Calculated properties

| Compound | Case | Functional | Remark | Result |
|---|---|---|---|---|
| bare Ru(0001) | reaction HfCl4 → HfCl3* + Cl* at a full inhibitor layer of HCOOH (bound by HCOOH → CHO2* + ½ H2; 7.6 per nm²), 1.57 nm² cell, gas at 10 Pa | transition-state theory on optB88-vdW//r²SCAN+rVV10 | not checked against measurements; from a constrained structure, not a true saddle; the inhibitors move aside, over an unknown barrier; with estimated vibrations | log10 of the rate constant of the reaction from the adsorbed state in s⁻¹ (250 °C) 1.8 |
| amorphous Al2O3 with 7.2 OH per nm² | reaction O-H* + Mo(NtBu)2(NMe2)2 → O-Mo(NtBu)2(NMe2)* + HNMe2 (Mo(NtBu)2(NMe2)2 = bis(tert-butylimido)bis(dimethylamido)molybdenum) at a full inhibitor layer of ethanol (bound by EtOH + OH* → C2H5O* + H2O; 5.4 per nm²), less one molecule per cell,, 1.11 nm² cell, gas at 10 Pa | transition-state theory on rev-vdW-DF2//r²SCAN+rVV10 | not checked against measurements; crowded by its periodic images; from a constrained structure, not a true saddle; one patch of a glass that a learned potential made; the slab has a lower form; the top may be a constrained point on the way into the layer; with estimated vibrations | log10 of the rate constant of the reaction from the adsorbed state in s⁻¹ (250 °C) -13.5 |
| W(110) (clean surface) | reaction MoCp2H2 → C10H11Mo* + H* (by C-H scission; MoCp2H2 = bis(cyclopentadienyl)dihydridomolybdenum) at a full inhibitor layer of (dimethylamino)trimethylsilane (bound by SiMe3(NMe2) → SiC5H14N* + ½ H2; 2.0 per nm²), surface cell area 1.48 nm², p = 10 Pa | transition-state theory on rev-vdW-DF2//r²SCAN+rVV10 | not checked against measurements; from a constrained structure, not a true saddle; other bonds change too; the inhibitors move aside, over an unknown barrier; the top may be a constrained point on the way into the layer; with estimated vibrations | log10 of the rate constant of the reaction from the adsorbed state in s⁻¹ (250 °C) -7.7 |
| methylated a-SiO₂ slab modeling SiOCH, bearing 2.8 Si-CH₃ groups and 1.4 OH groups per nm² | reaction O-[C5H13O2Si]* + MoO2Cl2 → O-MoO2Cl* + [C5H13O2Si]Cl at a full inhibitor layer of trimethoxy(propyl)silane (bound by Si(nPr)(OMe)3 + H* → SiC5H13O2* + CH4O; 0.7 per nm²), surface cell area 1.45 nm², p = 10 Pa | transition-state theory on HSE06-D3(BJ)//r²SCAN+rVV10 | not checked against measurements; one patch of a glass that a learned potential made; the slab may have a lower form; with estimated vibrations | log10 of the rate constant of the reaction from the adsorbed state in s⁻¹ (400 °C) 2.8 |
| a-Ta₂O₅ slab with 4.7 surface OH per nm² | reaction HfCp(OMe)3 → Hf(C5H5)(OMe)2* + OMe* (HfCp(OMe)3 = (cyclopentadienyl)trimethoxohafnium), surface cell area 1.27 nm², p = 10 Pa | transition-state theory on ωB97M-V//r²SCAN+rVV10 | r2SCAN+rVV10 missed its lab check on sticking probabilities; crowded by its periodic images; includes a rearrangement of the surface; one patch of a glass that a learned potential made; the saddle may be that of another motion; the slab has a lower form; with estimated vibrations | log10 of the rate constant of the reaction from the adsorbed state in s⁻¹ (250 °C) 6.8 |
| bare TiN(100) | reaction Mo(C6H6)2 → C12H11Mo* + H* (by C-H scission, on the surface's metal atoms) at a full inhibitor layer of acetylacetone (enol) (bound by Hacac → C5H7O2* + ½ H2; 3.4 per nm²), 1.78 nm² cell, gas at 10 Pa | transition-state theory on optB88-vdW//r²SCAN+rVV10 | not checked against measurements; from a constrained structure, not a true saddle; its electronic state is in doubt; with estimated vibrations | log10 of the rate constant of the reaction from the adsorbed state in s⁻¹ (250 °C) -37.5 |
| a-HfO₂ slab with 6.7 surface OH per nm² | reaction [C6H5S]* + HfCp(NMe2)3 → NMe2* + [C6H5S]Hf(C5H5)(NMe2)2 (HfCp(NMe2)3 = (cyclopentadienyl)tris(dimethylamido)hafnium) at a full inhibitor layer of benzenethiol (bound by PhSH + OH* → C6H5S* + H2O; 4.2 per nm²), surface cell area 1.19 nm², p = 10 Pa | transition-state theory on optB88-vdW//r²SCAN+rVV10 | not checked against measurements; a higher saddle may lie on the way; from a constrained structure, not a true saddle; one patch of a glass that a learned potential made; with estimated vibrations | log10 of the rate constant of the reaction from the adsorbed state in s⁻¹ (250 °C) -25.9 |
| H-terminated Si(100)-(2×1), one H per surface dimer atom | reaction TiBr4 → TiBr3* + Br* (opening one of the surface's Si-Si bonds), surface cell area 1.18 nm², p = 10 Pa | transition-state theory on rev-vdW-DF2//r²SCAN+rVV10 | this method missed its lab check on sticking probabilities; with estimated vibrations | log10 of the rate constant of the reaction from the adsorbed state in s⁻¹ (250 °C) -0.6 |
| amorphous Si₃N₄ with 4.3 NH₂ and 4.3 NH per 100 Å² of surface | reaction Mo(CO)6 → MoC6O6(NH2)* (in which the surface's Si-N bond parts, with what it took from the surface in brackets) at a full inhibitor layer of butyltrihydroxysilane (bound by Si(nBu)(OH)3 + NH2* → SiC4H11O3* + NH3; 3.4 per nm²), surface cell area 1.16 nm², p = 10 Pa | transition-state theory on optB88-vdW//r²SCAN+rVV10 | not checked against measurements; from a constrained structure, not a true saddle; its edge-sharing tetrahedra may be unusually reactive; one patch of a glass that a learned potential made; the slab has a lower form; with estimated vibrations | log10 of the rate constant of the reaction from the adsorbed state in s⁻¹ (250 °C) -30.4 |
| Cu(111) (clean surface) | reaction Ru(tmm)(CO)3 → Ru(CO)3* + tmm* (Ru(tmm)(CO)3 = tricarbonyl(trimethylenemethane)ruthenium) at a full inhibitor layer of benzenethiol (bound by PhSH → C6H5S* + ½ H2; 5.4 per nm²), surface cell area 1.48 nm², p = 10 Pa | transition-state theory on optB88-vdW//r²SCAN+rVV10 | not checked against measurements; a surface atom is drawn up, over an unknown barrier; from a constrained structure, not a true saddle; its electronic state is in doubt; with estimated vibrations | log10 of the rate constant of the reaction from the adsorbed state in s⁻¹ (250 °C) -18.6 |
| a-TiO₂ slab with 4.1 surface OH per nm² | reaction Hf(OiPr)4 → Hf(OiPr)3* + OiPr* (Hf(OiPr)4 = tetraisopropoxohafnium), surface cell area 1.46 nm², p = 10 Pa | transition-state theory on HSE06-D3(BJ)//r²SCAN+rVV10 | r2SCAN+rVV10 missed its lab check on sticking probabilities; a lower path may exist; one patch of a glass that a learned potential made | log10 of the rate constant of the reaction from the adsorbed state in s⁻¹ (250 °C) 8.2 |
| Si₀.₅Ge₀.₅(100)-p(2×2) (bare surface, buckled dimers) | reaction Si2H6 → SiH3* + SiH3*, surface cell area 1.22 nm², p = 10 Pa | transition-state theory on HSE06-D3(BJ)//r²SCAN+rVV10 | r2SCAN+rVV10 missed its lab check on sticking probabilities; a lower path may exist; one random arrangement of the alloy; with estimated vibrations | log10 of the rate constant of the reaction from the adsorbed state in s⁻¹ (250 °C) 3.9 |